Within DD-PBE0 on HSE06 geometries, Ga on the N site (GaN) in GaN (charge +1, spin 3/2, about C3v symmetry, nucleus: Ga with 4 N at 1.92 to 1.95 Å, 4.99 Å from the atom with the most spin, mean of 6 alike) (remark: the isotropic part lacks core polarization) is found to have an isotropic hf interaction constant a of ⁶⁹Ga of 11.1 MHz and a ⁶⁹Ga anisotropic hyperfine parameter b (A∥ = a + 2b) of 1.25 MHz.